PBEsol ΔSCF on r2SCAN geometries gives F on O's site next to a vacancy of O in monoclinic HfO2 in P21/c (charge -1, on the O site with 4 Hf at 2.14 to 2.25 Å and the O site with 3 Hf at 2.04 to 2.14 Å, atom: Hf with 5 O at 2.07 to 2.25 Å and 1 F at 2.22 Å, 1.9 Å from the defect) (remark: such values missed their lab check, which had only other elements; the frozen core may make Hf's shifts 10 to 20% too large) a Hf 4f core-level shift relative to the perfect crystal of -1.83 eV.